When RuVTa in I4mm is calculated with r2SCAN, the average spin moment per V atom including induced moments is 0.43 μ_B.
We ran r2SCAN on WV₂ in P3̄m1 and found that its average spin moment per V atom including induced moments is 0.22 μ_B.